Calculated properties

RS-DDH gives tetragonal scheelite bismuth vanadium tetraoxide (+2% axial strain along [001] at fixed cross-section) a calculated direct band gap of 3.528 eV. DFT (r2SCAN) gives K3ZnF6 (#2) (biaxial ε∥ = -1.5%, (001) plane) (remark: doubtful: a missing or small moment may come from starting with too little spin, or none) a N(E) within ~0.2 eV of EF of 1.007 states/eV per atom. DFT (LDA) predicts that GaAl4N2As3 (#160) (biaxial ε∥ = +0.75%, (0001) plane) has a N(E) within ~0.2 eV of EF of 0.056 states/eV per atom, a strain energy Es of 1.111 meV per atom and an average in-plane stress (tensile positive) of 1.387 GPa. r²SCAN+D3(BJ) predicts that Sr2MgGa7 (#21) (remark: doubtful: it includes the strain energy of another functional's geometry) has a heat of formation of -0.48 eV/atom.